low-density a-InGaZnO4 (ρ = 5.53 g/cm³), Ga atom (bonded to 4 O; 3.65 Å from the defect) at an O vacancy (charge 0; the missing O was bonded to 3 In and 1 Zn; nearest metals In at 1.7 Å, Zn at 2.0 Å, In at 2.5 Å, In at 2.9 Å and In at 2.9 Å) / r²SCAN (remark: such values missed their lab check; a learned potential made the glass) / ⁷¹Ga QCC (C_Q): 13.4 MHz / EFG asymmetry parameter η: 0.81